compound, space group, method, remark, energy to give off CO2 [eV per molecule]
Na2Mg6(CO3)7, P-62c, HSE06 hybrid DFT, the crystal is unstable, 0.93
rhombohedral NaAl(CO₃)₂, R3̄, HSE06 hybrid DFT, -, 0.63